First-principles data

| Compound | Case | Functional | Remark | Kinetic energy of the HfCl4 along the normal (at 497.03 fs) [eV] | Kinetic energy of the HfCl4 along the normal (at 590.02 fs) [eV] |
|---|---|---|---|---|---|
| reconstructed bare monoclinic HfO2(001) with O then replaced by 2 Cl at 5.7 per nm² | recoil ejection of HfCl4 from the surface, one trajectory at a recoil energy of 3.703 eV, collective outward-normal kick to HfCl4 including bridging ligands, 1 Hf-O and 2 Cl-Hf surface bonds, Hf 1.98 Å below the highest atom, 1.06 nm² cell, 0 K | r2SCAN molecular dynamics | may be off, as the trajectory didn't conserve energy well | 0.49 | 0.46 |